First-principles data

r²SCAN gives Nb2WRh (P4/mmm) a rigidity modulus of 73.9 GPa, an E-modulus of 201 GPa, a transverse contraction ratio of 0.36, a mass density of 12 g cm⁻³, an incompressibility K of 236 GPa and an A_U of 0.10.

r²SCAN gives V2ZnBa2O8 (P21/c, #14) a rigidity modulus of 28.4 GPa, an E-modulus of 74.6 GPa, a transverse contraction ratio of 0.31, a mass density of 4.79 g cm⁻³, an incompressibility K of 65.4 GPa and an A_U of 0.47.

r²SCAN predicts that YSbO2S (P21/m, #11) has a rigidity modulus of 35.0 GPa, an E-modulus of 91.5 GPa, a transverse contraction ratio of 0.31, a mass density of 5.11 g cm⁻³, an incompressibility K of 76.4 GPa and an A_U of 1.5.

r²SCAN gives MgCa4F10 (I4/m, #87) a rigidity modulus of 26.8 GPa, an E-modulus of 73.4 GPa, a transverse contraction ratio of 0.37, a mass density of 3.26 g cm⁻³, an incompressibility K of 93.9 GPa and an A_U of 5.8.

r²SCAN+rVV10 predicts that Ge2SiAs3 (C2/m, #12) has a rigidity modulus of 24.0 GPa, an E-modulus of 58.1 GPa, a transverse contraction ratio of 0.21, a mass density of 4.71 g cm⁻³, an incompressibility K of 22.6 GPa and an A_U of 4.3.

r²SCAN predicts that GaIrRhMg (F-43m, #216) has a rigidity modulus of 101 GPa, an E-modulus of 257 GPa, a transverse contraction ratio of 0.28, a mass density of 11.6 g cm⁻³, an incompressibility K of 192 GPa and an A_U of 0.06.

r²SCAN gives Cd2OS (P3m1, #156) a rigidity modulus of 14.9 GPa, an E-modulus of 41.9 GPa, a transverse contraction ratio of 0.41, a mass density of 5.53 g cm⁻³, an incompressibility K of 74.7 GPa and an A_U of 1.3.

r²SCAN gives Al4Au3PdSr2 (P-4m2, #115) a rigidity modulus of 28.5 GPa, an E-modulus of 76.8 GPa, a transverse contraction ratio of 0.35, a mass density of 7.78 g cm⁻³, an incompressibility K of 83.2 GPa and an A_U of 0.59.

r²SCAN gives GaCu2 (P-62m, #189) a rigidity modulus of 50.0 GPa, an E-modulus of 134 GPa, a transverse contraction ratio of 0.34, a mass density of 8.67 g cm⁻³, an incompressibility K of 138 GPa and an A_U of 0.63.

r²SCAN predicts that CoMoTaTi (F-43m, #216) has a rigidity modulus of 97.6 GPa, an E-modulus of 251 GPa, a transverse contraction ratio of 0.29, a mass density of 10.7 g cm⁻³, an incompressibility K of 197 GPa and an A_U of 0.15.

r²SCAN predicts that Ti2MnRh2CuAl2 (P-4m2) has a rigidity modulus of 101 GPa, an E-modulus of 258 GPa, a transverse contraction ratio of 0.28, a mass density of 7.30 g cm⁻³, an incompressibility K of 193 GPa and an A_U of 0.14.

r²SCAN gives Fe2MnGa (Immm) a rigidity modulus of 56.8 GPa, an E-modulus of 148 GPa, a transverse contraction ratio of 0.30, a mass density of 7.66 g cm⁻³, an incompressibility K of 119 GPa and an A_U of 4.9.

r²SCAN predicts that Ta5WMo6 (Immm) has a rigidity modulus of 95.1 GPa, an E-modulus of 253 GPa, a transverse contraction ratio of 0.33, a mass density of 14 g cm⁻³, an incompressibility K of 252 GPa and an A_U of 0.37.

r²SCAN gives Mg4Sb2O (I4/mmm, #139) a rigidity modulus of 37.8 GPa, an E-modulus of 95.7 GPa, a transverse contraction ratio of 0.27, a mass density of 4.40 g cm⁻³, an incompressibility K of 68.4 GPa and an A_U of 0.19.

r²SCAN gives TlPd5As (P4/mmm, #123) a rigidity modulus of 52.9 GPa, an E-modulus of 142 GPa, a transverse contraction ratio of 0.34, a mass density of 11.7 g cm⁻³, an incompressibility K of 152 GPa and an A_U of 0.41.

r²SCAN predicts that ZnPtEr (Pnma, #62) has a rigidity modulus of 32.6 GPa, an E-modulus of 89.7 GPa, a transverse contraction ratio of 0.37, a mass density of 12.6 g cm⁻³, an incompressibility K of 119 GPa and an A_U of 1.8.